DFT results

Task: estimate the rev-vdW-DF2 result for Si(CH3)3(N(C(CH3)(NCH3))(CH3)) adsorbed on Ru(0001) (remark: this method missed its lab check).
Answer: energy of adsorption (negative = exothermic) -2.07 eV and formation energy relative to CH₄(g), NH₃(g), SiH₄(g) and H₂(g) 2.88 eV

Task: estimate the ωB97M-V//r2SCAN+rVV10 result for MoOCl4 adsorbed on amorphous SiO2 with 4.1 F per nm² (coverage 0.69 per nm², intact) (remark: not checked against measurements; one small patch, and a learned potential made the glass; the surface is metastable, as it has a lower form; at best metastable, as a reacted form is lower in r2SCAN+rVV10).
Answer: adsorption energy, defined as E(adsorbate/surface) − E(surface) − E(free adsorbate) -0.78 eV